Computed values

crystal; space group; functional; result
KPdCrF6; Imma; r2SCAN+U; magnetization M 0.11 μB/atom
Lu2Os3Ir; P6_3/mmc; DFT-r2SCAN; V/N 17.3 Å3/atom